{"formula": "ZrTa2N", "sg": "P4/nmm", "case": "dilute Sc solute", "xc": "DFT (r2SCAN)", "ΔH_sol(Sc) [eV]": -1.01, "E_sol(Sc) at the solubility limit [eV]": 0.34, "Sc impurity relaxation volume Ω_rel [Å3]": -0.8}